4H-CdBr2 (0001) [4H polytype] with a face-centered cubic Ag (111) overlayer, fit 2 / r2SCAN+rVV10 with HSE06 band edges (remark: this method failed a lab check: a barrier's change between two metals on one substrate) / n-SBH 0.158 eV / p-SBH 3.73 eV
Pm-3m PrCd(110) on Pnma Sb2S3(100) / r2SCAN+rVV10 with HSE06 band edges (remark: this method failed a lab check: a barrier's change between two metals on one substrate; 4f levels left out) / n-SBH 0.324 eV / p-SBH 1.46 eV
cubic CuI (110) with an ε-Ni3N (10-11) overlayer / r2SCAN+rVV10 with HSE06 band edges (remark: this method failed a lab check: a barrier's change between two metals on one substrate) / n-SBH 1.66 eV / p-SBH 0.895 eV
film of TiGe2 on InGaAs2 (001) / r2SCAN with HSE06 band edges (remark: this method failed a lab check: a barrier's change between two contacts on one III–V crystal; this method failed a lab check: a barrier's change between two nitrides or other such compounds on Si or Ge) / n-SBH -0.170 eV / p-SBH 0.689 eV
1L SnS/Nb2CS2 interface / r2SCAN+rVV10 with HSE06 band edges (remark: this method failed a lab check: a barrier's change between two contacts, against spectra) / n-SBH 1.86 eV / p-SBH 0.275 eV
Ir (111)/wolframite-type MgWO4 (010) stack / r2SCAN+rVV10 with HSE06 band edges / n-SBH 1.21 eV
cubic KCl (100) with a cubic Ta3Al2C (100) overlayer / r2SCAN+rVV10 with HSE06 band edges (remark: this method failed a lab check: a barrier's change between two metals on one substrate) / n-SBH 1.46 eV / p-SBH 5.13 eV
cubic NaF (100) with a cubic TaN (100) overlayer, fit 2 / r2SCAN+rVV10 with HSE06 band edges (remark: this method failed a lab check: a barrier's change between two metals on one substrate) / n-SBH 1.88 eV / p-SBH 6.95 eV